Crystal, System, Method, Remark, Length of the N–H bond [Å], Nitrogen–oxygen bond distance to the surface [Å], Nitrogen–silicon bond distance to the surface [Å], z − z(top heavy atom of the adsorbate-free surface) [Å]
α-quartz SiO2(0001) surface at a geminal hydroxyl coverage of 9.7 nm⁻², "N atom (in NH; bonded to H, and to O and Si of the surface) of reacted NH (turned into H2NO (with OH from the slab, on Si)), coverage 0.70 per nm²", r2SCAN+rVV10, other products may be lower, 1.01, 1.42, 1.70, 0.5